{"compound": "cubic double perovskite Ba2CaMoO6", "system": "p-type carriers", "method": "HSE06 + SOC", "peak τ-scaled power factor σS²/τ at 300 K [×10¹⁰ W/(m K² s)]": 35, "peak τ-scaled power factor σS²/τ at 600 K [×10¹⁰ W/(m K² s)]": 57, "peak τ-scaled power factor σS²/τ at 900 K [×10¹⁰ W/(m K² s)]": 65}